DFT results

LC-ωPBE-D3(BJ)/SMD//B3LYP-D4 run on Ge–O bond cleavage in Ge(SiH3)3-OH (a cluster model of SiGe) by HF together with H3O⁺ in aqueous solution, microsolvated by 3 additional H2O, c(preassociated etchant) = 1 mol/L, associative path (remark: this method missed its lab check; in ωB97M-V/SMD it lies below a neighboring minimum, so is no barrier from that side) finished: relative Gibbs energy of TS2 (hydrogen transfer, 25 °C, separated reactants as zero) = 9.7 kJ/mol
r2SCAN-D4/SMD//B3LYP-D4 run on the aqueous cleavage of the Si-N bond of Si(NH2)(OH)2-NH2 (a cluster model of silicon nitride) by H3PO4, 3 further explicit waters, etchant at 1 mol/L, associative path (remark: this method missed its lab check; in ωB97M-V/SMD it lies below a neighboring minimum, so is no barrier from that side) finished: relative Gibbs energy of TS2 (hydrogen transfer, 25 °C, separated reactants as zero) = -38.1 kJ/mol
PBE0-D3(BJ)/SMD//B3LYP-D4 run on Si-Si oxidation in the Si(OH)3-SiH2OH silicon cluster model by H2O2(aq), with 3 extra water molecules treated explicitly, 1 mol L⁻¹ etchant, oxidation via a multistep mechanism (remark: this method missed its lab check; in ωB97M-V/SMD it lies below a neighboring minimum, so is no barrier from that side) finished: relative Gibbs energy of TS2 (hydrogen transfer, 25 °C, separated reactants as zero) = 54.1 kJ/mol